DFT results

1. tetragonal RbCu4Bi3 (P4/mmm, No. 123): HSE06 (remark: doubtful) electronic DOS in a window of about ±0.2 eV centered on the Fermi energy 0.188 states/eV per atom